Compound & Symmetry & System & Functional & Computed band-gap energy [eV] \\
\hline
Ba$_2$Pt$_2$In & C2/c & (010) surface plane, 12.4-Å-thick slab & HSE06 & 0.0 \\
LaZrNi$_2$Ge$_2$ & P$\bar{3}$m1 & (11$\bar{2}$0) surface plane, 6.3-Å-thick slab & HSE06 & 0.0 \\
K2PtAs2 & Cmcm & (100) surface, 12.6 Å film & HSE06 & 0.6 \\
Sr$_2$HfSnO$_6$ & I4/m & (100) surface plane, 11.4-Å-thick slab & r2SCAN & 3.2 \\